Computed values

Formula; Symmetry; System; Method; Remark; Result
N on O's site in amorphous InGaZnO4 of low density (5.53 g/cm³); -; at an O site originally bonded to Zn at 1.96 Å, In at 2.05 Å, In at 2.07 Å; HSE; "a learned potential made the glass; not checked against measurements, and a related check on crystals missed; one site in one model; includes a lasting rearrangement of the glass"; transition level (-1/+1) above E_v 1.30 eV
gas-phase dissociative electron attachment e⁻ + Rh(Me-amd)(CO)2 → Rh(CO)2 + Me-amd⁻; -; Me-amd: N,N'-dimethylacetamidinato; ωB97M-V//ωB97X-D3(BJ); not checked against measurements; thermochemical onset at 0 K 2.11 eV
SiFBrI → SiFBr + I (gas phase); -; -; CCSD(T)//ωB97X-D3(BJ); not checked against measurements; 0 K bond dissociation energy 1.23 eV
ordered PbZr0.5Ti0.5O3; R3m, #160; Bi on the Pb site (Bi_Pb), on the 3a site with 9 O neighbours at a mean 2.77 Å; HSE; this charge state isn't settled; "minimum Bi–O interatomic distance in charge state -1 2.24 Å; distance of the Bi atom from the lattice site, charge -1 0.28 Å"